DFT results

SOGGA run on Ag9Li (P4/mmm, tetragonal) finished: volume = 16.2 Å³/atom
r2SCAN+D3(BJ)+SOC run on InAl7N5AsP2 (Pm, monoclinic), under uniaxial strain of +2% in the [010] direction finished: volume = 14.5 Å³/atom